At the PET-OMAD-S (machine-learned potential) level, Mg8CaSrGe6 (I4/mmm) shows a formation enthalpy of -0.4 eV per atom.